First-principles data

monoclinic Bi5SbS4Te5 (Cm, #8), atomically thin sheet, thickness of 2 layers by HSE06+D3(BJ) -> calculated band gap Eg 1.37 eV